## isolated Ag⁰–La⁰ atom pair, lowest state identified, spin-unrestricted SCF
scalar-relativistic r2SCAN results
expectation value of S² (2.4 Å apart): 2.01

## isolated Cs⁰–Ir⁰ atom pair, lowest state identified, spin-unrestricted SCF
scalar-relativistic r2SCAN results
expectation value of S² (1.5 Å apart): 0.00
expectation value of S² (1.6 Å apart): 0.00
expectation value of S² (1.8 Å apart): 0.00
expectation value of S² (2 Å apart): 0.00
expectation value of S² (2.2 Å apart): 2.02
expectation value of S² (2.4 Å apart): 2.02

## isolated C⁰–Sn⁰ atom pair, lowest state identified, spin-unrestricted SCF
scalar-relativistic r2SCAN results
expectation value of S² (0.45 Å apart): 0.00
expectation value of S² (0.5 Å apart): 0.00
expectation value of S² (0.6 Å apart): 0.00
expectation value of S² (0.7 Å apart): 0.00
expectation value of S² (0.8 Å apart): 0.00
expectation value of S² (0.9 Å apart): 0.00

## isolated Sr⁰–La⁰ atom pair, lowest state identified, spin-unrestricted SCF
scalar-relativistic r2SCAN results
expectation value of S² (0.35 Å apart): 0.76
expectation value of S² (0.4 Å apart): 0.75
expectation value of S² (0.45 Å apart): 0.75
expectation value of S² (0.5 Å apart): 0.76
expectation value of S² (0.6 Å apart): 3.76
expectation value of S² (0.7 Å apart): 3.76

## isolated Li⁰–I⁰ atom pair, lowest state identified, spin-unrestricted SCF
scalar-relativistic r2SCAN results
expectation value of S² (1.4 Å apart): 0.00
expectation value of S² (1.5 Å apart): 0.00
expectation value of S² (1.6 Å apart): 0.00
expectation value of S² (1.8 Å apart): 0.00
expectation value of S² (2 Å apart): 0.00

## an isolated pair of neutral Ti and Sb atoms, lowest electronic state found, spin-unrestricted
scalar-relativistic r2SCAN results
expectation value of S² (1.2 Å apart): 3.80
expectation value of S² (1.3 Å apart): 3.79
expectation value of S² (1.4 Å apart): 3.79
expectation value of S² (1.5 Å apart): 3.77
expectation value of S² (1.6 Å apart): 3.78
expectation value of S² (1.8 Å apart): 3.79

## isolated Sc⁰–Nb⁰ atom pair, lowest state identified, spin-unrestricted SCF
scalar-relativistic r2SCAN results
expectation value of S² (1.2 Å apart): 1.01
expectation value of S² (1.3 Å apart): 1.01
expectation value of S² (1.4 Å apart): 1.01
expectation value of S² (1.5 Å apart): 1.01
expectation value of S² (1.6 Å apart): 1.01
expectation value of S² (1.8 Å apart): 1.01

## an isolated pair of neutral F and Xe atoms, lowest electronic state found, spin-unrestricted
scalar-relativistic r2SCAN results
expectation value of S² (1.1 Å apart): 0.75
expectation value of S² (1.2 Å apart): 0.75
expectation value of S² (1.3 Å apart): 0.75
expectation value of S² (1.4 Å apart): 0.75
expectation value of S² (1.5 Å apart): 0.75
expectation value of S² (1.6 Å apart): 0.75

## isolated Al⁰–Xe⁰ atom pair, lowest state identified, spin-unrestricted SCF
scalar-relativistic r2SCAN results
expectation value of S² (1.2 Å apart): 0.79
expectation value of S² (1.3 Å apart): 0.78
expectation value of S² (1.4 Å apart): 0.78
expectation value of S² (1.5 Å apart): 0.77
expectation value of S² (1.6 Å apart): 0.77
expectation value of S² (1.8 Å apart): 0.77

## isolated B⁰–Ne⁰ atom pair, lowest state identified, spin-unrestricted SCF
scalar-relativistic r2SCAN results
expectation value of S² (0.25 Å apart): 3.75
expectation value of S² (0.3 Å apart): 3.75
expectation value of S² (0.35 Å apart): 3.75
expectation value of S² (0.4 Å apart): 0.75
expectation value of S² (0.45 Å apart): 0.75
expectation value of S² (0.5 Å apart): 0.75

## isolated Sb⁰–Lu⁰ atom pair, lowest state identified, spin-unrestricted SCF
scalar-relativistic r2SCAN results
expectation value of S² (0.4 Å apart): 0.00
expectation value of S² (0.45 Å apart): 0.00
expectation value of S² (0.5 Å apart): 2.01
expectation value of S² (0.6 Å apart): 2.02
expectation value of S² (0.7 Å apart): 2.01
expectation value of S² (0.8 Å apart): 2.01

## isolated P⁰–Sr⁰ atom pair, lowest state identified, spin-unrestricted SCF
scalar-relativistic r2SCAN results
expectation value of S² (0.2 Å apart): 0.75
expectation value of S² (0.25 Å apart): 0.75
expectation value of S² (0.3 Å apart): 0.75
expectation value of S² (0.35 Å apart): 0.75
expectation value of S² (0.4 Å apart): 0.75
expectation value of S² (0.45 Å apart): 0.75

## an isolated pair of neutral Sc and W atoms, lowest electronic state found, spin-unrestricted
scalar-relativistic r2SCAN results
expectation value of S² (0.7 Å apart): 0.75
expectation value of S² (0.8 Å apart): 0.76
expectation value of S² (0.9 Å apart): 0.75
expectation value of S² (1 Å apart): 0.75
expectation value of S² (1.1 Å apart): 0.76
expectation value of S² (1.2 Å apart): 0.75

## isolated Fe⁰–Ge⁰ atom pair, lowest state identified, spin-unrestricted SCF
scalar-relativistic r2SCAN results
expectation value of S² (0.25 Å apart): 2.02
expectation value of S² (0.3 Å apart): 2.00
expectation value of S² (0.35 Å apart): 0.00
expectation value of S² (0.4 Å apart): 0.00
expectation value of S² (0.45 Å apart): 0.00
expectation value of S² (0.5 Å apart): 0.00

## an isolated pair of neutral I and Bi atoms, lowest electronic state found, spin-unrestricted
scalar-relativistic r2SCAN results
expectation value of S² (2.6 Å apart): 2.01

## an isolated pair of neutral B and Re atoms, lowest electronic state found, spin-unrestricted
scalar-relativistic r2SCAN results
expectation value of S² (0.5 Å apart): 0.00
expectation value of S² (0.6 Å apart): 0.00
expectation value of S² (0.7 Å apart): 0.00
expectation value of S² (0.8 Å apart): 0.00
expectation value of S² (0.9 Å apart): 2.01
expectation value of S² (1 Å apart): 2.02

## isolated Br⁰–Au⁰ atom pair, lowest state identified, spin-unrestricted SCF
scalar-relativistic r2SCAN results
expectation value of S² (0.8 Å apart): 0.00
expectation value of S² (0.9 Å apart): 0.00
expectation value of S² (1 Å apart): 0.00
expectation value of S² (1.1 Å apart): 0.00
expectation value of S² (1.2 Å apart): 0.00
expectation value of S² (1.3 Å apart): 0.00

## isolated F⁰–K⁰ atom pair, lowest state identified, spin-unrestricted SCF
scalar-relativistic r2SCAN results
expectation value of S² (1.5 Å apart): 0.00
expectation value of S² (1.6 Å apart): 0.00
expectation value of S² (1.8 Å apart): 0.00

## isolated H⁰–Zr⁰ atom pair, lowest state identified, spin-unrestricted SCF
scalar-relativistic r2SCAN results
expectation value of S² (0.25 Å apart): 8.75
expectation value of S² (0.3 Å apart): 8.75
expectation value of S² (0.35 Å apart): 8.75
expectation value of S² (0.4 Å apart): 8.75
expectation value of S² (0.45 Å apart): 3.77
expectation value of S² (0.5 Å apart): 3.77

## isolated Sc⁰–Pd⁰ atom pair, lowest state identified, spin-unrestricted SCF
scalar-relativistic r2SCAN results
expectation value of S² (0.6 Å apart): 3.76
expectation value of S² (0.7 Å apart): 0.77
expectation value of S² (0.8 Å apart): 0.76
expectation value of S² (0.9 Å apart): 0.76
expectation value of S² (1 Å apart): 0.77
expectation value of S² (1.1 Å apart): 0.77

## isolated He⁰–Na⁰ atom pair, lowest state identified, spin-unrestricted SCF
scalar-relativistic r2SCAN results
expectation value of S² (0.25 Å apart): 0.75
expectation value of S² (0.3 Å apart): 0.76
expectation value of S² (0.35 Å apart): 0.76
expectation value of S² (0.4 Å apart): 0.76
expectation value of S² (0.45 Å apart): 0.76
expectation value of S² (0.5 Å apart): 0.76

## isolated K⁰–Te⁰ atom pair, lowest state identified, spin-unrestricted SCF
scalar-relativistic r2SCAN results
expectation value of S² (0.6 Å apart): 3.76
expectation value of S² (0.7 Å apart): 3.76
expectation value of S² (0.8 Å apart): 3.76
expectation value of S² (0.9 Å apart): 0.75
expectation value of S² (1 Å apart): 0.75
expectation value of S² (1.1 Å apart): 0.75

## isolated C⁰–Tl⁰ atom pair, lowest state identified, spin-unrestricted SCF
scalar-relativistic r2SCAN results
expectation value of S² (0.2 Å apart): 0.75
expectation value of S² (0.25 Å apart): 0.75
expectation value of S² (0.3 Å apart): 0.76
expectation value of S² (0.35 Å apart): 0.76
expectation value of S² (0.4 Å apart): 0.75
expectation value of S² (0.45 Å apart): 0.75

## isolated Mn⁰–Cs⁰ atom pair, lowest state identified, spin-unrestricted SCF
scalar-relativistic r2SCAN results
expectation value of S² (2.2 Å apart): 6.25
expectation value of S² (2.4 Å apart): 6.33
expectation value of S² (2.6 Å apart): 6.41
expectation value of S² (2.8 Å apart): 6.50
expectation value of S² (3 Å apart): 6.58
expectation value of S² (3.25 Å apart): 6.66

## isolated Al⁰–Sc⁰ atom pair, lowest state identified, spin-unrestricted SCF
scalar-relativistic r2SCAN results
expectation value of S² (1 Å apart): 6.11
expectation value of S² (1.1 Å apart): 2.45
expectation value of S² (1.2 Å apart): 0.00
expectation value of S² (1.3 Å apart): 0.00
expectation value of S² (1.4 Å apart): 0.00
expectation value of S² (1.5 Å apart): 0.00

## isolated O⁰–Ag⁰ atom pair, lowest state identified, spin-unrestricted SCF
scalar-relativistic r2SCAN results
expectation value of S² (1.8 Å apart): 0.77

## isolated Br⁰–Ta⁰ atom pair, lowest state identified, spin-unrestricted SCF
scalar-relativistic r2SCAN results
expectation value of S² (0.8 Å apart): 0.00
expectation value of S² (0.9 Å apart): 0.00
expectation value of S² (1 Å apart): 0.00
expectation value of S² (1.1 Å apart): 0.00
expectation value of S² (1.2 Å apart): 2.01
expectation value of S² (1.3 Å apart): 1.01

## isolated He⁰–Hf⁰ atom pair, lowest state identified, spin-unrestricted SCF
scalar-relativistic r2SCAN results
expectation value of S² (2.4 Å apart): 2.12
expectation value of S² (2.6 Å apart): 2.13
expectation value of S² (2.8 Å apart): 2.13
expectation value of S² (3 Å apart): 2.02
expectation value of S² (3.25 Å apart): 2.02

## an isolated pair of neutral Fe and Cs atoms, lowest electronic state found, spin-unrestricted
scalar-relativistic r2SCAN results
expectation value of S² (0.3 Å apart): 0.75
expectation value of S² (0.35 Å apart): 3.76
expectation value of S² (0.4 Å apart): 0.75
expectation value of S² (0.45 Å apart): 0.75
expectation value of S² (0.5 Å apart): 0.76
expectation value of S² (0.6 Å apart): 0.76

## an isolated pair of neutral He and Sn atoms, lowest electronic state found, spin-unrestricted
scalar-relativistic r2SCAN results
expectation value of S² (0.8 Å apart): 2.01
expectation value of S² (0.9 Å apart): 2.01
expectation value of S² (1 Å apart): 2.01
expectation value of S² (1.1 Å apart): 2.01
expectation value of S² (1.2 Å apart): 2.01
expectation value of S² (1.3 Å apart): 2.01

## isolated H⁰–Ag⁰ atom pair, lowest state identified, spin-unrestricted SCF
scalar-relativistic r2SCAN results
expectation value of S² (1.2 Å apart): 0.00
expectation value of S² (1.3 Å apart): 0.00

## isolated Ne⁰–Al⁰ atom pair, lowest state identified, spin-unrestricted SCF
scalar-relativistic r2SCAN results
expectation value of S² (2.6 Å apart): 0.76
expectation value of S² (2.8 Å apart): 0.76
expectation value of S² (3 Å apart): 0.76